DFT results

PBE gives the rhombohedral Mg5Ge (10-10) surface (space group No. 155) (4.7-Å-thick slab) a mean distance to the nearest neighbour of 2.927 Å, a distance between the film's outermost nuclei of 3.632 Å and a shortest distance between two atoms of 2.863 Å.
PBE+D3(BJ) predicts that a two-dimensional crystal of rhombohedral Hf3Se5Te (space group No. 146) (2L) has a mean distance to the nearest neighbour of 2.692 Å, a height between the outermost atoms of 9.682 Å and a mean spacing of the layers of 6.246 Å.